First-principles data

When HfI₄ + SiH₂Cl₂ → Hf(SiHCl₂)I₃ + HI (silylation, gas phase) is calculated with ωB97X-D3(BJ), the internuclear separation of the reacting Hf–I bond in the first reactant is 2.64 angstrom, the MBO(Hf–I) for the reacting bond in the first reactant is 1.26, the Hirshfeld atomic charge on hafnium in reactant 1 is 0.39 e, the reacting H-Si bond distance in reactant 2 is 1.47 angstrom and the H–Si Mayer bond order in the second reactant (reacting bond) is 0.94.